Computed values

| Formula | Space group | Case | Theory | Remark | Result |
|---|---|---|---|---|---|
| tetragonal HfSiO$_{4}$ | I4$_{1}$/amd | pair made of La at the Hf position and B at the Si position, charge 0, atom: B with 4 O at 1.38 to 1.58 Å, part of the defect | PBEsol ΔSCF on r2SCAN geometries | such values missed their lab check, which had only other elements | ΔE$_{B}$(B 1s) relative to B_Si (q = -1) 0.96 eV |
| AlN | - | pair made of Ca at the Al position and B at the Al position, charge -1, atom: B with 3 N at 1.45 to 1.57 Å, part of the defect | PBEsol ΔSCF on r2SCAN geometries | such values missed their lab check, which had only other elements | ΔE$_{B}$(B 1s) relative to B_Al (q = 0) -0.88 eV |
| bare α-Al2O3(0001) | - | B atom (bonded to 3 C, and to O of the surface) of intact adsorbed BMe3, coverage 0.73 per nm² | PBEsol ΔSCF on r2SCAN+rVV10 geometries | not checked against measurements | core-level B 1s binding-energy shift (relative to B bonded to 3 C in gaseous BMe3) -0.84 eV |